Compound & Case & Theory & Remark & Result \\
\hline
amorphous Ga-Zn-O with Ga:Zn = 2:1 & O atom (bonded to 4 Zn; to 3 Zn without the defect; 3.58 Å from the defect) at interstitial H (charge +1; as a hydroxyl; nearest metals Ga at 2.4 Å, Zn at 2.5 Å, Zn at 2.6 Å, Ga at 2.7 Å and Ga at 3.0 Å) & r2SCAN & such values missed their lab check; a learned potential made the glass; includes a lasting rearrangement of the glass & quadrupole coupling C_Q of ¹⁷O 2.45 MHz; field-gradient asymmetry η 0.87 \\
a-InGaZnO (In:Ga:Zn = 1:4:1) & O atom (bonded to 1 In and 2 Ga; to 2 In and 2 Ga without the defect; 2.46 Å from the defect) at an O vacancy (charge 0; the missing O was bonded to 1 In, 2 Ga and 1 Zn; nearest metals Ga at 1.5 Å, Zn at 1.8 Å, In at 2.3 Å, Ga at 2.8 Å and Zn at 3.1 Å) & LAK on r2SCAN geometries & such values missed their lab check; a learned potential made the glass & quadrupole coupling C_Q of ¹⁷O 4.26 MHz \\